Calculated properties

DFT (r2SCAN) run on Fe5B2 in Cmmm finished: largest atomic moment = 2.84 μB, magnetisation = 2.09 T, size of the spin polarisation at Fermi level = 9 %, lead of parallel spins over the best other order = 32 meV per magnetic atom
r2SCAN+U run on SrCaCu(PO4)2 in Cm finished: largest atomic moment = 0.72 μB, magnetisation = 0.00 T, lead of parallel spins over the best other order = -11 meV per magnetic atom
DFT (r2SCAN) run on NiIr2 in Pnma (remark: the magnetic order is undecided) finished: largest atomic moment = 0.63 μB, magnetisation = 0.33 T, size of the spin polarisation at Fermi level = 2 %, lead of parallel spins over the best other order = 0.0 meV per magnetic atom
DFT (r2SCAN) run on BaCr2O4 in Pmmn finished: largest atomic moment = 2.38 μB, magnetisation = 0.00 T, lead of parallel spins over the best other order = -35 meV per magnetic atom
DFT (r2SCAN) run on Ti3SnN in Pm-3m finished: largest atomic moment = 0.58 μB, magnetisation = 0.45 T, size of the spin polarisation at Fermi level = 30 %, lead of parallel spins over the best other order = 14 meV per magnetic atom
r2SCAN+rVV10 run on Ho10In3Bi3 in P-62m (remark: 4f moments left out; the magnetic order is undecided) finished: largest atomic moment = 0.07 μB, magnetisation = 0.02 T, size of the spin polarisation at Fermi level = 16 %, lead of parallel spins over the best other order = 1 meV per magnetic atom
DFT (r2SCAN) run on Sr3TiTaO7 in I4mm (remark: the magnetic order is undecided) finished: largest atomic moment = 0.33 μB, magnetisation = 0.05 T, size of the spin polarisation at Fermi level = 63 %, lead of parallel spins over the best other order = -3 meV per magnetic atom
DFT (r2SCAN) run on W6Fe7 μ phase finished: largest atomic moment = 2.63 μB, magnetisation = 0.00 T, size of the spin polarisation at Fermi level = 0.00 %, lead of parallel spins over the best other order = -10 meV per magnetic atom
r2SCAN+U run on LiMnP2O7 in P2_1 finished: largest atomic moment = 3.36 μB, magnetisation = 0.36 T, lead of parallel spins over the best other order = 2 meV per magnetic atom
DFT (r2SCAN) run on Bi6IrO12 in R-3 finished: largest atomic moment = 1.01 μB, magnetisation = 0.00 T, lead of parallel spins over the best other order = -83 meV per magnetic atom
DFT (r2SCAN) run on CrB-type ScGa (remark: the magnetic order is undecided) finished: largest atomic moment = 0.10 μB, magnetisation = 0.06 T, size of the spin polarisation at Fermi level = 24 %, lead of parallel spins over the best other order = 2 meV per magnetic atom
r2SCAN+U run on Sr2Pb2CuFeO6 in Pnc2 finished: largest atomic moment = 3.86 μB, magnetisation = 0.00 T, lead of parallel spins over the best other order = -216 meV per magnetic atom
DFT (r2SCAN) run on manganese(II) niobate in Pbcn finished: largest atomic moment = 4.11 μB, magnetisation = 0.00 T, lead of parallel spins over the best other order = -3 meV per magnetic atom
DFT (r2SCAN) run on Fe2Co5 in C2/m finished: largest atomic moment = 3.00 μB, magnetisation = 2.26 T, size of the spin polarisation at Fermi level = 62 %, lead of parallel spins over the best other order = 165 meV per magnetic atom
DFT (r2SCAN) run on Lu6PtBi2 in P-62m finished: largest atomic moment = 0.27 μB, magnetisation = 0.18 T, size of the spin polarisation at Fermi level = 9 %, lead of parallel spins over the best other order = 4 meV per magnetic atom
DFT (r2SCAN) run on Fe8Al3 in R-3m finished: largest atomic moment = 2.70 μB, magnetisation = 1.72 T, size of the spin polarisation at Fermi level = 69 %, lead of parallel spins over the best other order = 19 meV per magnetic atom